When substitutional Pb on the Ir site (Pb_Ir) in a sheet of IrSF (1-in-12 replacement) is calculated with LDA, the total spin moment ms of the cell is 0.976 μB and the highest spin moment of any atom is 0.078 μB.

We ran r2SCAN+rVV10 on substitutional Ga on the Al site (Ga_Al) in TiMo₂Al (space group F4̄3m, no. 216) (1-in-16 replacement) and found that its average DOS within approximately ±0.4 eV of the Fermi level is 0.856 states/eV per atom.

We ran PET-MAD-S 1.6 (machine-learned potential) on a RbCaCl₃(101) slab (space group P4/mbm, no. 127) (film thickness 8.7 Å) and found that its E_surf is 0.4 J/m².

We ran HSE06 on a (101) surface slab of YAuBi₂ (film thickness ca. 8 Å, Miller indices {112} in the underlying tetragonal lattice, Sb substitution at the outermost Bi positions) and found that its computed band gap is 0.0 eV.

We ran PBEsol on substitutional Mg on the Zn site (Mg_Zn) (11-fold site) in LaPt₄Zn₆ (space group P6̄m2, no. 187) (1-in-18 replacement) and found that its substitution energy E_sub is -0.4 eV.

We ran MACE-MPA-0 (machine-learned potential) on In₂GaAs₃ (space group C222₁, no. 20) and found that its atomic volume is 28 A^3/atom.

We ran SCAN+rVV10 on a MgAgCu₂(100) slab (space group I4/mmm, no. 139) (film thickness 7.7 Å) (remark: doubtful) and found that its average DOS within approximately ±0.2 eV of the Fermi level is 0.296 states/eV per atom.

We ran SCAN+rVV10 on MgLa2HfO6 (space group P21/c) (remark: doubtful: it includes the strain energy of another functional's geometry) and found that its formation energy is -3.8 eV per atom.